Formula  Case  Theory  Remark  Height of P above the clean surface's top atoms [Å]  Distance from P to the nearest Mo [Å]  Bader charge of P [e]
interstitial P in the Mo(110) subsurface  1.8 P atoms/nm², lowest-energy site within 2.15 Å below the surface  rev-vdW-DF2  metastable, as a structure with a displaced host atom lies over 1 eV lower  -2.11  2.16  -0.79